compound, system, theory, remark, activation barrier (from the adsorbed state) [eV], overall barrier (largest rise from any state to a later one) [eV]
α-cristobalite SiO2(101) surface with a single-silanol density of 4.9 nm⁻², "reaction O-ZnMe* + O3 → O-Zn(OOOMe)* (oxidant's insertion; following O-H* + ZnMe2 → O-ZnMe* + CH4; the grafted Zn is bonded to one O of the surface), 1.63 nm² supercell", RPBE//r2SCAN+rVV10, not checked against measurements; a spin crossing wasn't calculated; its electronic state is in doubt; one determinant describes ozone poorly; the surface has already gained unpaired spins, -0.01, 0.20